## B1 BaO, biaxially strained by +1% in the (110) plane
DFT (PBEsol) results
E$_{strained}$ − E$_{unstrained}$: 1.659 meV per atom
average of the two in-plane principal stresses (tension taken as positive): 1.355 GPa

## potassium mercury indium selenide KHg$_{2}$InSe$_{4}$ (I222), +4.5% shear, axes [100] and [010]
PET-OMAD-S (machine-learned potential) results
E$_{strained}$ − E$_{unstrained}$: 2.315 meV per atom
shearing stress: 0.558 GPa

## Ga$_{2}$Al$_{2}$BAs$_{5}$ (R3m), biaxially strained by +0.5% in the (10$\bar{1}$0) plane
r2SCAN+rVV10 results
E$_{strained}$ − E$_{unstrained}$: 0.567 meV per atom
average of the two in-plane principal stresses (tension taken as positive): 0.864 GPa

## Al$_{6}$As$_{5}$Sb (P3m1), biaxially strained by +1.5% in the (0001) plane
DFT (r2SCAN) results
E$_{strained}$ − E$_{unstrained}$: 5.240 meV per atom
average of the two in-plane principal stresses (tension taken as positive): 2.297 GPa

## Ba$_{2}$InO$_{3}$Br (P4/nmm), +2% biaxial strain in (001), no Poisson relaxation
DFT (r2SCAN) results
E$_{strained}$ − E$_{unstrained}$: 8.712 meV per atom
average of the two in-plane principal stresses (tension taken as positive): 3.262 GPa

## Ga$_{2}$BAs$_{3}$ (I$\bar{4}$m2), biaxially strained by +3% in the (001) plane
DFT (r2SCAN) results
E$_{strained}$ − E$_{unstrained}$: 16.46 meV per atom
average of the two in-plane principal stresses (tension taken as positive): 4.302 GPa

## InAlP2 (R3m), +3% biaxial strain in the (11-20) plane, other dimensions held
DFT-LDA results
E$_{strained}$ − E$_{unstrained}$: 22.45 meV per atom
average of the two in-plane principal stresses (tension taken as positive): 5.030 GPa

## BeZnTe2 (R3m), -1.2% biaxial strain in the (0001) plane
DFT (PBEsol) results
E$_{strained}$ − E$_{unstrained}$: 3.068 meV per atom
average of the two in-plane principal stresses (tension taken as positive): -1.461 GPa

## BN (F-43m), -1% biaxial strain in the (111) plane
DFT (r2SCAN) results
E$_{strained}$ − E$_{unstrained}$: 4.363 meV per atom
average of the two in-plane principal stresses (tension taken as positive): -11.35 GPa

## Na$_{2}$SiSeO$_{6}$ (R3), +2.25% biaxial strain in (11$\bar{2}$0), no Poisson relaxation
DFT (PBEsol) results
E$_{strained}$ − E$_{unstrained}$: 7.400 meV per atom
average of the two in-plane principal stresses (tension taken as positive): 4.659 GPa

## W (Pm$\bar{3}$n), biaxially strained by -0.75% in the (001) plane
spline MEAM (force field) results
E$_{strained}$ − E$_{unstrained}$: 3.951 meV per atom
average of the two in-plane principal stresses (tension taken as positive): -5.395 GPa

## zinc telluride ZnTe, +0.75% shear, axes [110] and [001]
OFR2 results
E$_{strained}$ − E$_{unstrained}$: 0.355 meV per atom
shearing stress: 0.244 GPa

## CuHg2InSe4 (I-4), +1% biaxial strain in the (001) plane
SevenNet-0 (machine-learned potential) results
E$_{strained}$ − E$_{unstrained}$: 0.632 meV per atom
average of the two in-plane principal stresses (tension taken as positive): 0.355 GPa

## intermetallic TiMo$_{7}$ (P4/mmm), -3% biaxial strain in (001), no Poisson relaxation
PET-OMat-S (machine-learned potential) results
E$_{strained}$ − E$_{unstrained}$: 52.69 meV per atom
average of the two in-plane principal stresses (tension taken as positive): -19.25 GPa

## HfSeH$_{2}$ (R3m), biaxially strained by -0.75% in the (0001) plane
BLYP results
E$_{strained}$ − E$_{unstrained}$: 1.298 meV per atom
average of the two in-plane principal stresses (tension taken as positive): -2.039 GPa

## GeSiC (P3m1), -1% [0001] uniaxial strain
MACE-MPA-0 (machine-learned potential) results
E$_{strained}$ − E$_{unstrained}$: 0.585 meV per atom
uniaxial stress (tension positive): -1.359 GPa